First-principles data

At the r²SCAN level, Cr2Zn9Ga3 [P-3m1, #164] shows a ΔH_f of -0.01 eV atom⁻¹.

At the r²SCAN level, SrMgPd [P4/nmm] shows a ΔH_f of -0.53 eV atom⁻¹.

According to r²SCAN, Ca2PtAu [Amm2] has a ΔH_f of -0.92 eV atom⁻¹.

According to r2SCAN+rVV10, IrAsS4 [C2/m] has a ΔH_f of -0.35 eV atom⁻¹.

According to r²SCAN, Ni20Sn3B6 [Fm-3m, #225] has a ΔH_f of -0.25 eV atom⁻¹.

At the r2SCAN+rVV10 level, CuMg2Cl6 [C2/m, #12] shows a ΔH_f of -1.73 eV atom⁻¹.

At the r²SCAN level, Pd2CuGa [Fm-3m, #225] shows a ΔH_f of -0.48 eV atom⁻¹.

At the r²SCAN level, Ca2Lu2Sn2O [I4/mmm, #139] shows a ΔH_f of -1.53 eV atom⁻¹.

According to r2SCAN+rVV10, Rb3InP2 [P-1, #2] has a ΔH_f of -0.50 eV atom⁻¹.

According to r²SCAN, La2RuZn2 [C2/m] has a ΔH_f of -0.34 eV atom⁻¹.

According to r2SCAN+rVV10, RaCuScSe3 [Cmcm] has a ΔH_f of -1.71 eV atom⁻¹.

At the r2SCAN+rVV10 level, NaAcSe2 [I41/amd, #141] shows a ΔH_f of -2.00 eV atom⁻¹.

At the r²SCAN level, strontium zirconate [P4mm, #99] shows a ΔH_f of -3.54 eV atom⁻¹. Measurements on SrZrO3 (Pnma) find a formation enthalpy of -1767.3 kJ/mol (298 K).

According to r2SCAN+rVV10, C32H24Cl2Cu2N4O6 [P-1, #2] has a ΔH_f of -0.23 eV atom⁻¹.

According to r²SCAN, AlPO4 [Ima2] has a ΔH_f of -2.84 eV atom⁻¹. As measured, AlPO4 (phase not stated) has a formation enthalpy of -1733.8 kJ/mol (single crystal, 298 K).

At the r²SCAN level, MgGeP [R-3m, #166] shows a ΔH_f of -0.38 eV atom⁻¹.

According to r²SCAN, Sr2Cu5Ga4 [Fmmm, #69] has a ΔH_f of -0.26 eV atom⁻¹.

According to r²SCAN, YNi3P2 [C2/m, #12] has a ΔH_f of -0.94 eV atom⁻¹.

According to r2SCAN+rVV10, La6GeTe5 [C2/m, #12] has a ΔH_f of -1.76 eV atom⁻¹.

At the r²SCAN level, Sr3Mg2Pd4 [C2/m] shows a ΔH_f of -0.59 eV atom⁻¹.

At the r²SCAN level, Nb2CrFe3 [R-3m] shows a ΔH_f of 0.02 eV atom⁻¹.

At the r2SCAN+U level, CsFePdF6 [P312, #149] shows a ΔH_f of -2.34 eV atom⁻¹.

According to r²SCAN, ScRhSi2 [Pnma, #62] has a ΔH_f of -0.95 eV atom⁻¹.

At the r²SCAN level, Li3CaCrN3 [R-3] shows a ΔH_f of -0.86 eV atom⁻¹.

According to r²SCAN, Mo3Ni [Cmmm] has a ΔH_f of 0.07 eV atom⁻¹.

According to r²SCAN, Ca2Au7Ge2 [C2/m, #12] has a ΔH_f of -0.38 eV atom⁻¹.

According to r²SCAN, strontium pyroarsenate [C2/m, #12] has a ΔH_f of -2.24 eV atom⁻¹.

According to r2SCAN+U, Ba4AgCuO6 [Cmcm, #63] has a ΔH_f of -2.19 eV atom⁻¹.

At the r2SCAN+rVV10 level, thallium selenoiodide [P4/mnc, #128] shows a ΔH_f of -0.66 eV atom⁻¹. Measurements on it find a formation enthalpy of -609.7 kJ/mol (298 K, EMF).

At the r2SCAN+rVV10 level, NaCeTeS [R3m, #160] shows a ΔH_f of -1.79 eV atom⁻¹.

At the r²SCAN level, Pd6Au3Zn [P21/m] shows a ΔH_f of -0.20 eV atom⁻¹.

At the r²SCAN level, Ti2TaPd3 [Cmmm, #65] shows a ΔH_f of -0.43 eV atom⁻¹.